| Crystal | Case | Functional | Remark | Thermochemical threshold energy at 0 K [eV] |
|---|---|---|---|---|
| gas-phase ion-pair formation e⁻ + Ti(MeCp)H3 → TiH3⁺ (rearranged) + MeCp⁻ + e⁻ | - | r2SCAN-D4//ωB97X-D3(BJ) | not checked against measurements | 9.65 |
| gas-phase ion-pair formation e⁻ + HfCp(OH)2 → HfCp(OH)⁺ + OH⁻ + e⁻ | - | CCSD(T)//ωB97X-D3(BJ) | not checked against measurements | 9.85 |
| gas-phase dissociative ionization e⁻ + Nb(NtBu)(OH) → Nb(NtBu) + OH⁺ + 2 e⁻ | - | CCSD(T)//ωB97X-D3(BJ) | not checked against measurements; a ground state's spin is unsure | 17.81 |
| gas-phase electron-impact dissociative ionization C2F5CH2OH + e⁻ → CF3CF2CH2⁺ (rearranged) + OH + 2e⁻ | parent molecule: 2,2,3,3,3-pentafluoro-1-propanol | CCSD(T)//ωB97X-D3(BJ) | - | 12.18 |